| Crystal | Symmetry | Case | Theory | Remark | Result |
|---|---|---|---|---|---|
| ZrRuGe₂Si₂ | C2, monoclinic | - | MACE-MPA-0 (machine-learned potential) | - | ΔHf -0.26 eV/atom |
| Ga4As3Sb | Amm2 | - | PET-MAD-S 1.6+D3(BJ) (machine-learned potential) | - | B0 62 GPa |
| LiSbO₂ | P4mm, tetragonal | uniaxial [110] strain of -1.6% | rev-vdW-DF2 | - | cell volume per atom 14.7 Å³ per atom |
| TaAs | I4₁md, tetragonal | - | DFT (PBEsol) | - | cell volume per atom 17.1 Å³ per atom |
| TiNbGe₂Si₂ | C2, monoclinic | - | DFT-LDA | doubtful: it includes the strain energy of another functional's geometry | ΔHf -0.55 eV/atom |
| PbBi₂Se₄ | - | 2D sheet, in-plane uniaxial ε = +1%, ⊥ shortest lattice translation | HSE06@PBE | - | ionization potential 6.28 eV |
| LiFeHf₂O₆ | Amm2, orthorhombic | - | r2SCAN meta-GGA | not the ground state | max. atomic spin moment ms 3.697 μB |
| Ni₃Cu₃Al₂ | P4̄m2, tetragonal | - | PET-OMat-S (machine-learned potential) | - | B0 157 GPa |